{"compound": "orthorhombic bromine(I) chloride (BrCl)", "space_group": "Cmcm", "method": "the Bethe-Salpeter equation (on r²SCAN's bands)", "Eb^BSE (lowest singlet exciton) [eV]": 1.302, "energy offset ΔE of the lowest optically bright exciton from the lowest singlet state [meV]": 991, "first bright exciton's total oscillator strength [per nm³]": 16.80, "oscillator strength f of the lowest-energy bright exciton, maximized over light polarization [per nm³]": 50.4, "singlet–triplet energy gap ΔEST [meV]": 574.9}
{"compound": "monoclinic Ag3AsBr6", "space_group": "C2/m", "method": "hybrid DFT (HSE06)", "calculated min. direct gap [eV]": 2.63}
{"compound": "InSnPS", "space_group": "P3m1", "method": "r²SCAN+rVV10", "electron DOS mass [m_0]": 0.19, "lightest principal electron mass [m_0]": 0.14, "heaviest principal electron mass [m_0]": 0.24, "splitting between the lowest and next conduction bands at the conduction band minimum [eV]": 1.60, "m*_DOS,h [m_0]": 1.54, "effective hole mass mh* along the direction of smallest mass [m_0]": 0.15}
{"compound": "orthorhombic Be(SeCN)2", "space_group": "Fdd2", "method": "hybrid DFT (HSE06)", "calculated min. direct gap [eV]": 4.50}